DFT results

According to the study of a defect (r2SCAN, against HSE06's band edges), the Ti_Sn defect in Be2Sn2AsP3 in C2, #5 has a defect formation enthalpy at mid-gap EF under the growth conditions most favourable to the defect of 1.64 eV and a formation energy of the defect on its preferred site (Fermi level at midgap, most favourable chemical potentials) of 1.64 eV.

At the hybrid DFT (HSE06) level, CdSb2O6 in P42/mnm shows an atomic volume of 12.2 Å3/atom.

According to DFT (r2SCAN), Nb7Fe6 in R-3m, #166 has a ρ of 8.39 g/cm^3, an E_hull (compound itself excluded from the hull) of 11 meV/atom, an energy of cohesion of 5.62 eV atom⁻¹ and a total DOS at the Fermi energy of 0.72 per eV per atom.

According to DFT (r2SCAN), Ta4GaB (332) in P4/mcc, #124 has a surface formation energy of 3.04 J/m².

According to DFT (r2SCAN), TlZnAsO4 in P2_1, #4 has an E_f of -1.43 eV atom⁻¹.

According to r2SCAN+rVV10, the V_Te[0] defect in MgCd2Te3 in Cc, #9 (Te-rich regime) has a defect formation enthalpy ΔHf of 3.00 eV.

At the DFT (PBEsol) level, HfTi2N2 in Immm shows a total magnetic moment per atom of 0.00 μB per atom.

At the DFT (r2SCAN) level, Rb8Ta6O19 in R-3 (remark: no self-trapped carrier was found) shows a self-trapping energy EST for electrons of 0.00 eV.